{"compound": "aqueous-phase acidic hydrolysis of the silicon–nitrogen bond by H₃O⁺ in silicon nitride modeled as the Si(NH₂)₂(OH)-NH₂ cluster", "system": "3 further explicit waters, etchant at 1 mol/L, an alternative to the lowest path found, associative path", "method": "ωB97M-V/SMD//B3LYP-D4", "remark": "this method missed its lab check; a structure keeps a stray imaginary mode; ωB97M-V's Si-N barriers are far below those from measured etch rates", "ΔG‡ at 25 °C (maximum rise in G from the reactants or any prior minimum) [kJ/mol]": 33.5}
{"compound": "aqueous cleavage of the Ga-N bond of [Ga(OH)3-NH2]⁻ (a cluster model of GaN in an alkali) by F⁻", "system": "3 further explicit waters, etchant at 1 mol/L, an alternative to the lowest path found, a path on which the metal first binds the new group", "method": "DLPNO-CCSD(T)/CBS//B3LYP-D4 plus ωB97M-V/SMD solvation", "remark": "this method missed its lab check; continuum solvation is poor at so high a charge; the metal has fewer neighbors than in many solids, so may react far more easily than its film; the metal may hold too few waters; ωB97M-V's barriers on metals are below measured ones", "ΔG‡ at 25 °C (maximum rise in G from the reactants or any prior minimum) [kJ/mol]": 61.9}
{"compound": "aqueous cleavage of the B-O bond of B(OH)2-OH by H2O2 (keeping its O-O bond)", "system": "3 further explicit waters, etchant at 1 mol/L, associative path", "method": "ωB97M-V/SMD//B3LYP-D4", "remark": "this method missed its lab check", "ΔG‡ at 25 °C (maximum rise in G from the reactants or any prior minimum) [kJ/mol]": 62.0, "log10 of the per-bond transition state theory rate in s⁻¹ at 25 °C in 1 M etchant": 1.9, "log10 k_Eyring (second order, per bond, k in L mol⁻¹ s⁻¹, dilute limit, 25 °C)": 1.9}
{"compound": "cleavage of the Ge–Si bond by aqueous F⁻ in the Ge(SiH₃)₂F-SiH₃ cluster model of SiGe", "system": "3 further explicit waters, etchant at 1 mol/L, an alternative to the lowest path found, associative path", "method": "LC-ωPBE-D3(BJ)/SMD//B3LYP-D4", "remark": "this method missed its lab check; rough, as a constrained structure stands in for a saddle; ωB97M-V's barriers for Ge and SiGe are far above those from measured etch rates", "ΔG‡ at 25 °C (maximum rise in G from the reactants or any prior minimum) [kJ/mol]": 165.8}
{"compound": "the aqueous cleavage of the Si-Si bond of SiH(SiH3)2-SiH3 (a cluster model of silicon) by H2F3⁻", "system": "3 further explicit waters, etchant at 1 mol/L, an alternative to the lowest path found, direct path with no adduct", "method": "r2SCAN-D4/SMD//B3LYP-D4", "remark": "this method missed its lab check", "ΔG‡ at 25 °C (maximum rise in G from the reactants or any prior minimum) [kJ/mol]": 111.4}
{"compound": "neutral aqueous hydrolysis of Si(OSiH₃)(OH)F–OSiH₃ (a cluster mimicking SiO₂) at the Si–O bond", "system": "3 further explicit waters, in pure water, an alternative to the lowest path found, associative path", "method": "LC-ωPBE-D3(BJ)/SMD//B3LYP-D4", "remark": "this method missed its lab check", "ΔG‡ at 25 °C (maximum rise in G from the reactants or any prior minimum) [kJ/mol]": 62.9}
{"compound": "aqueous cleavage of the Si-Si bond of SiH2(OH)-SiH2BH3⁻ (a cluster model of boron-doped silicon) by OH⁻", "system": "3 further explicit waters, etchant at 1 mol/L, associative path", "method": "r2SCAN-D4/SMD//B3LYP-D4", "remark": "this method missed its lab check; continuum solvation is poor at so high a charge; B3LYP-D4 and ωB97M-V disagree, so the saddle may be misplaced", "ΔG‡ at 25 °C (maximum rise in G from the reactants or any prior minimum) [kJ/mol]": 93.9, "log10 of the per-bond transition state theory rate in s⁻¹ at 25 °C in 1 M etchant": -3.7}
{"compound": "the aqueous cleavage of the Si-O bond of SiF2-O in the ring SiF2O(SiH2O) (a cluster model of strained SiO2) by HF2⁻", "system": "3 further explicit waters, etchant at 1 mol/L, associative path", "method": "PBE0-D3(BJ)/SMD//B3LYP-D4", "remark": "this method missed its lab check", "ΔG‡ at 25 °C (maximum rise in G from the reactants or any prior minimum) [kJ/mol]": 42.7, "log10 of the per-bond transition state theory rate in s⁻¹ at 25 °C in 1 M etchant": 5.3}
{"compound": "aqueous cleavage of the Si-N bond of SiF-NH at a corner of the cage Si4(NH)6, whose other corners bear H (a cluster model of silicon nitride) by water", "system": "3 further explicit waters, in pure water, associative path", "method": "LC-ωPBE-D3(BJ)/SMD//B3LYP-D4", "remark": "this method missed its lab check; ωB97M-V's Si-N barriers are far below those from measured etch rates", "ΔG‡ at 25 °C (maximum rise in G from the reactants or any prior minimum) [kJ/mol]": 68.9, "log10 of the pseudo-first-order Eyring rate constant per bond in s⁻¹ at 25 °C in pure water": 0.7}
{"compound": "aqueous-phase scission of the Si-C linkage by OH⁻ in the Si(OSiH₃)₂(OH)-CH₃ cluster representing an organosilicate low-κ dielectric", "system": "3 further explicit waters, etchant at 1 mol/L, associative path", "method": "LC-ωPBE-D3(BJ)/SMD//B3LYP-D4", "remark": "this method missed its lab check", "ΔG‡ at 25 °C (maximum rise in G from the reactants or any prior minimum) [kJ/mol]": 152.6, "log10 of the per-bond transition state theory rate in s⁻¹ at 25 °C in 1 M etchant": -13.9}
{"compound": "Ga-As bond breaking by acid hydrolysis (H₃O⁺, aqueous) in the Ga(OH)₂(H₂O)-AsH₂ cluster model of GaAs", "system": "4 further explicit waters, etchant at 1 mol/L, hydrolysis", "method": "PBE0-D3(BJ)/SMD//B3LYP-D4", "remark": "this method missed its lab check; the metal has fewer neighbors than in many solids, so may react far more easily than its film; the metal may hold too few waters; ωB97M-V's barriers on metals are below measured ones", "ΔG‡ at 25 °C (maximum rise in G from the reactants or any prior minimum) [kJ/mol]": 65.8, "log10 of the per-bond transition state theory rate in s⁻¹ at 25 °C in 1 M etchant": 1.3}
{"compound": "wet-chemical step in which aqueous OH⁻ breaks the Si-F bond on post-halogen-etch silicon (modeled as the cluster SiH(SiH₃)₂-F)", "system": "3 further explicit waters, etchant at 1 mol/L, associative path", "method": "DLPNO-CCSD(T)/CBS//B3LYP-D4 plus ωB97M-V/SMD solvation", "remark": "this method missed its lab check; rough, as its top isn't a saddle", "ΔG‡ at 25 °C (maximum rise in G from the reactants or any prior minimum) [kJ/mol]": 41.6, "log10 of the per-bond transition state theory rate in s⁻¹ at 25 °C in 1 M etchant": 5.5}